crystal & theory & smallest bond length between C of the adsorbate and Ru of the surface [Å] & longest C-C bond length in the adsorbate [Å] & maximum C–H bond distance in the adsorbate [Å] \\
\hline
CCCHCCHCC/Ru(10-15) adsorption system & rev-vdW-DF2 & 2.02 & 1.47 & 1.10 \\